First-principles data

crystal, case, method, remark, "conductivity effective mass along c (pristine host, rigid-band model, same electron density) [m_0]", "optical effective mass perpendicular to the c axis (undoped host, rigid bands, same electron concentration) [m_0]"
"ZnO (hexagonal, P63mc) with 6.25% Hf occupancy on the Zn site (2.6×10²¹ cm⁻³)", "periodic dopant array, charge state q = 0, cell fixed to the undoped r2SCAN lattice, local symmetry 3m, no SOC", LAK on r2SCAN geometries, "the same calculation in HSE06 missed its lab check; another form is close in energy, and other methods may prefer it", 0.669, 0.711
rutile GeO2 (P42/mnm) with Sb/(Sb+Ge) = 6.25% (2.2×10²¹ cm⁻³), "neutral dopants arranged periodically, fixed undoped r2SCAN cell, without spin-orbit interaction", r²SCAN, the same calculation in HSE06 missed its lab check, 0.492, 0.597
wurtzite CdS (P63mc) with I on 1.39% of the S sites (2.8×10²⁰ cm⁻³), "periodic array of neutral dopants, at the undoped r2SCAN+rVV10 lattice, no spin-orbit coupling", r²SCAN, the same calculation in HSE06 missed its lab check, 0.287, 0.314
"substitutionally Cl-doped Zn2SnO4 (P4122) (3.12% of O sites, 1.5×10²¹ cm⁻³)", "ordered neutral dopants, site coordinated by 3 Zn + 1 Sn, undoped-host r2SCAN lattice, point symmetry 1, no SOC", LAK on r2SCAN geometries, the same calculation in HSE06 missed its lab check, 0.460, 0.470
α-Ga2O3 (R-3c) with Cl at 4.17% of the O positions and a dopant density of 2.6 × 10²¹ /cm³, "neutral dopants arranged periodically, fixed undoped r2SCAN cell, without spin-orbit interaction", LAK on r2SCAN geometries, the same calculation in HSE06 missed its lab check, 0.559, 0.521
2H-phase MoSe2 (P63/mmc) with 1.56% Cl-for-Se substitution (dopant concentration 5.0×10²⁰ cm⁻³), "layered bulk, q = 0 dopants in a periodic supercell, cell fixed at the host r2SCAN+rVV10 lattice, dopant site 3m, spin-orbit coupling not included", LAK on r2SCAN+rVV10 geometries, "the same calculation in HSE06 missed its lab check; another form is close in energy, and other methods may prefer it", 0.600, 0.708